Simulation summary

CoCp(CO)2 adsorbed on Co/Si-terminated CoSi(100) precovered with 5.1 I per nm², cell cross-section 1.56 nm^2 by RPBE//rev-vdW-DF2 (remark: the same calculation in rev-vdW-DF2 missed its lab check on clean surfaces) → adsorption energy (negative if bound) 1.97 eV, change in adsorption energy from the clean surface (positive if weaker) 2.76 eV
alpha-alumina (R-3c), Zr$_\text{Al}$-H$_\text{i}$ pair, charge +1, spin 1/2, about C1 symmetry, nucleus: O with 4 Al at 1.88 to 1.99 Å and 1 H at 2.15 Å, 2.15 Å from the atom with the most spin by r²SCAN on HSE06 geometries (remark: this charge is never the stable one; in a test radical the isotropic part was over 25% off the all-electron value) → isotropic ¹⁷O hyperfine coupling a -18.3 MHz, axial ¹⁷O hyperfine coupling b (A∥ = a + 2b) -6.16 MHz
gas-phase proton-transfer reaction Mo(NH$_2$)$_2$F$_4$ + NH$_3$ → Mo(NH$_2$)$_3$F$_3$ + HF by PBE0-D3(BJ)//ωB97X-D3(BJ) (remark: the same calculation in ωB97M-V missed its lab check on activation energies) → activation enthalpy at 298 K (from separated reactants, singlet path) 44.9 kJ/mol
(0001) surface of α-quartz SiO$_2$ bearing 9.7 geminal silanols per nm², band of the O-H stretch of hydrogen-bonded OH bonded to Si (the lower in wavenumber of 2 such; one mode per cell) at the reacting site after the step O-H* + SiMe3(NMe2) → O-SiMe3* + HNMe2, supercell cross-section 1.4 nm² by r²SCAN+rVV10 (remark: such values missed their lab check in r2SCAN+rVV10; the product may have lower forms) → harmonic wavenumber 3338 cm-1, harmonic wavenumber with D in place of H 2438 cm-1